Computed values

Al4EuIrSi2 (space group P4/mmm)
functional: r2SCAN
E_f: -0.66 eV per atom

Ca4N2Sn3Sr3 (space group Cmmm)
functional: r2SCAN
remark: metallic, and in good metals electrons carry most of the heat
Pugh ratio (K/G): 1.29
longitudinal acoustic velocity: 4.66 km/s
shear sound velocity: 2.88 km/s
average speed of sound: 3.17 km/s
characteristic Debye temperature Θ: 318 K
glass limit of κ_lat: 0.66 W/(m·K)